At the r2SCAN+SOC level, Au2InSn7 in P1, no. 1 (remark: doubtful: it includes the strain energy of another functional's geometry) shows a ΔE_mix vs. Ccce AuSn4 and Ccce AuIn4 of -5.054 meV/atom.